Simulation summary

A surface Si atom (bonded to 3 N, and to N of the adsorbate; 0.2 Å below the adsorbate-free surface's top heavy atom; one of 3 alike) beside intact adsorbed Zr(NMe2)4 on bare β-Si3N4(0001) (coverage 0.67 per nm²) was studied in r2SCAN on r2SCAN+rVV10 geometries (remark: the surface is metastable, as it has a lower form; partly dissociated, with a bond stretched by over 18%), where its Bader atomic charge q(Si) in the electronic ground state equals 3.05 e, its Bader charge of Si with the core hole (hole charge included) equals 2.94 e and its max–min spread in initial-state Si 2p3/2 chemical shifts among like atoms equals 0.08 eV.
A surface Si atom (bonded to 3 Si, and to Cl of the adsorbate; 1.6 Å below the adsorbate-free surface's top heavy atom) beside reacted BCl3 (split into BCl2F (with F from the slab, with no bond to the surface) and Cl (on Si)) on Si(111), with one F on each top Si atom (coverage 0.87 per nm²) was studied in r2SCAN on r2SCAN+rVV10 geometries (remark: an idealized termination; other products may be lower), where its Bader atomic charge q(Si) in the electronic ground state equals 0.81 e and its Bader charge of Si with the core hole (hole charge included) equals -0.58 e.
Within r²SCAN, N on C's site next to Ti on Si's site in 4H-SiC [P63mc] (4H polytype, charge +1, on the C site with 4 Si at 1.88 to 1.90 Å and the Si site with 4 C at 1.88 to 1.89 Å) is found to have a Q_Si (Bader, single atom at r = 2.3 Å from the defect centre) of 2.78 e, a q_Bader(Si) averaged over 2 atoms 2.4 Å from the defect center of 2.78 e, a Q_C (Bader, single atom at r = 2.5 Å from the defect centre) of -2.48 e, a q_Bader(C) averaged over 2 atoms 2.6 Å from the defect center of -2.47 e, a Q_C (Bader, single atom at r = 2.9 Å from the defect centre) of -2.72 e and a q_Bader(C) averaged over 4 atoms 3.2 Å from the defect center of -2.73 e.